thallium(I) metavanadate (TlVO3) (Pbcm) / r²SCAN / ρ 6.05 g/cm3 / energy relative to the most stable decomposition products 2 meV/atom / cohesion energy 5.16 eV atom⁻¹; vs experimental value: density = 6.09 g/cm³ (290 K)
Li3ReO5 (P-1) / r²SCAN / magnetic moment 0.00 Bohr magnetons per atom
1T-titanium disulphide (P-3m1) / an independent-particle absorption spectrum (r2SCAN+D4, shifted to HSE06's gap) / ion-clamped dielectric constant within the independent-particle approximation (IPA) 13.68 / IPA birefringence Δn(0) in the static limit 0.940 / static refractive index in the independent-particle approximation 3.70 / calculated absorption onset relative to the band gap 0.52 eV; vs experimental value: electronic permittivity = 13.7 (in the basal plane, infrared reflectivity), refractive index = 3.79 (at 589 nm, only one index listed)
Nb9O21(PO4) (C2) / HSE06 / calculated energy gap 3.72 eV
CaFeN (P4_2/mmc) / r²SCAN / volume 15.6 Å³/atom
Hf6Be22B (Fm-3m) / r²SCAN / highest Γ-point phonon frequency without LO–TO splitting 658 cm-1 / wavenumber of the softest optical phonon 28 cm-1 / root-mean-square vibrational frequency 439 cm-1
Li2BeSe2 (P-4m2) / HSE06 / calculated energy gap 3.08 eV
SrZnGe2O6 (C2/m) / HSE06 / E_form -1.97 eV atom⁻¹